First-principles data

When wz-GaN:Ca,Hf with 25% Ca and 25% Hf as percentages of all cation sites (zero stress, one Ga₂₄Ca₁₂Hf₁₂N₄₈ special quasirandom structure (SQS)) is calculated with r2SCAN+rVV10, the theoretical density is 6.313 g cm⁻³, the effective polar phonon frequency (⊥ c) is 484 cm^-1 and the effective polar-mode frequency along the c-axis is 416 cm^-1.